Computed values

[r2SCAN meta-GGA] LiHF₂ (lithium hydrogen fluoride) (#166): density = 2.303 g/cm³, mean distance to the nearest neighbour = 1.352 Å, lattice constant a = 2.959 Å, lattice constant c = 13.11 Å, mean distance from the Li site to its 6 nearest neighbours = 2.005 Å [expt.: density 2.22 g/cm³, a = 3.003, c = 13.186 Å (CsCl2I type)]
[r²SCAN+rVV10] VCr₂S₆ (#162): density = 3.663 g/cm³, mean distance to the nearest neighbour = 2.349 Å, lattice constant a = 5.756 Å, lattice constant c = 5.486 Å, mean distance from V to its 6 nearest neighbours = 2.346 Å, mean distance from Cr to its 6 nearest neighbours = 2.359 Å
[r2SCAN meta-GGA] CdLa₂N₂ (#139): density = 7.044 g/cm³, lattice constant a = 3.714 Å
[r2SCAN meta-GGA] ScInAl2N4 (I-4): density = 4.476 g/cm³, mean distance to the nearest neighbour = 1.958 Å, lattice constant a = 4.698 Å, lattice constant c = 9.068 Å, mean distance from the Sc site to its 4 nearest neighbours = 2.104 Å
[r2SCAN meta-GGA] K2NaP (F-43m): density = 2.045 g/cm³, mean distance to the nearest neighbour = 3.266 Å, lattice constant a = 7.543 Å, mean distance from the P site to its 8 nearest neighbours = 3.266 Å
[r2SCAN meta-GGA] VTiSn2C4 (P3m1): density = 5.620 g/cm³, mean distance to the nearest neighbour = 2.038 Å, lattice constant a = 3.424 Å, lattice constant c = 11.19 Å, mean distance from the V site to its 4 nearest neighbours = 2.013 Å
[r2SCAN meta-GGA] Zn₄SeS₂Te (#8): density = 4.905 g/cm³, mean distance to the nearest neighbour = 2.391 Å, lattice constant a = 14.80 Å, lattice constant b = 3.990 Å, lattice constant c = 6.893 Å, β of the conventional cell = 117.7 °
[r2SCAN meta-GGA] TiPd2Zn (P4/mmm): density = 9.112 g/cm³, mean distance to the nearest neighbour = 2.691 Å, lattice constant a = 3.234 Å, lattice constant c = 5.681 Å, mean distance from the Zn site to its 14 nearest neighbours = 2.867 Å